Computed values

Q: What does r²SCAN+rVV10 give for Zn$_{38}$PtGeTe$_{40}$ (space group Pm, no. 6)?
A: The volume is 28 Å³/atom.

Task: estimate the DFT-r2SCAN result for a (010)-oriented surface of BaSrGeSi$_3$ (space group Pnma, no. 62).
Answer: surface energy 0.6 J/m2

Task: estimate the HSEsol result for MgAl6Si4C9 (space group P21/c).
Answer: net magnetic moment 0.0 μB/atom

Q: What does DFT-r2SCAN give for Ca$_2$PtO$_4$ (space group P-62m, no. 189)?
A: The volume is 12 Å³/atom.

Q: What does r²SCAN+U give for Li2VO3 (space group C2/m)?
A: The shear modulus is 81 GPa and the Young's modulus is 198 GPa.

Q: What does DFT-HSE06 give for Ba$_4$Mg(CN$_2$)$_4$F$_2$ (space group P2$_1$/c, no. 14)?
A: The theoretical least direct gap is 4.98 eV and the theoretical band gap with spin-orbit coupling is 4.96 eV.

Q: What does r²SCAN+rVV10 give for Th$_2$CdZnAs$_2$N$_2$ (space group R3m, no. 160)?
A: The net magnetic moment is 0.0 μB/atom.

Task: estimate the HSEsol result for TlDy$_{15}$O$_{23}$(O$_2$) (space group P1, no. 1).
Answer: volume 14 Å³/atom